Li2PbGeS3Se in Cm, No. 8 was studied in r2SCAN (remark: without LO-TO splitting), where its highest optical phonon frequency at Γ equals 387 cm⁻¹. ZrIrLiAl in F-43m, No. 216 was studied in HSE06 (remark: without LO-TO splitting), where its highest optical phonon frequency at Γ equals 430 cm⁻¹.